| Compound | Space group | System | Functional | Result | measured |
|---|---|---|---|---|---|
| trigonal CoZnO2 | P3m1, #156 | P3m1-type order, 33% pairs of dissimilar atoms | PBEsol | lattice constant a 3.187 Å; lattice constant c 15.71 Å; density 5.636 g/cm³; mean distance to the nearest neighbour 1.950 Å | - |
| wurtzite CdSe | - | biaxial ε_∥ = -2.4%, (0001) plane | PBE | lattice constant a 4.282 Å; lattice constant c 7.307 Å; density 5.478 g/cm³; mean distance to the nearest neighbour 2.658 Å; shortest distance from Cd to its first shell of neighbours 2.658 Å; longest distance from Cd to its first shell of neighbours 2.678 Å | unstrained CdSe (P63mc): density 5.74 g/cm³ (300 K); unstrained CdSe (wurtzite, P63mc): a = 4.3, c = 7.007 Å |
| orthorhombic HfVO4 | Cmmm, #65 | - | PBEsol | lattice constant a 6.527 Å; lattice constant b 6.589 Å; lattice constant c 3.080 Å; density 7.356 g/cm³; mean distance to the nearest neighbour 1.951 Å; shortest distance from V to its first shell of neighbours 1.911 Å | - |
| orthorhombic ordered Ge0.875Si0.125 | Amm2, #38 | - | r2SCAN | lattice constant a 3.992 Å; lattice constant b 7.981 Å; lattice constant c 11.29 Å; density 4.956 g/cm³; mean distance to the nearest neighbour 2.430 Å | - |
| tetragonal ordered CdS0.4Se0.2Te0.4 | I-4m2, #119 | +1.2% [001] uniaxial strain | PBE | lattice constant a 4.425 Å; lattice constant c 31.46 Å; density 5.178 g/cm³; mean distance to the nearest neighbour 2.688 Å; shortest distance from Te to its first shell of neighbours 2.836 Å; longest distance from Te to its first shell of neighbours 2.837 Å | - |
| trigonal AlB3N4 | P3m1, #156 | biaxial ε_∥ = -2%, (11-20) plane | PBE | lattice constant a 2.671 Å; lattice constant c 8.797 Å; density 3.479 g/cm³; mean distance to the nearest neighbour 1.565 Å; shortest distance from N to its first shell of neighbours 1.503 Å; longest distance from N to its first shell of neighbours 1.650 Å | - |
| HfSnSe4 | - | 2D sheet | PBE | lattice constant a 3.753 Å; lattice constant b 6.774 Å; mean distance to the nearest neighbour 2.704 Å; height between the outermost atoms 3.192 Å; shortest distance from Se to its first shell of neighbours 2.688 Å; longest distance from Se to its first shell of neighbours 2.809 Å | - |
| orthorhombic SnHgSeTe | Pmm2, #25 | - | r2SCAN | lattice constant a 4.431 Å; lattice constant b 5.770 Å; lattice constant c 4.561 Å; density 7.489 g/cm³; mean distance to the nearest neighbour 2.839 Å; shortest distance from Sn to its first shell of neighbours 2.885 Å | - |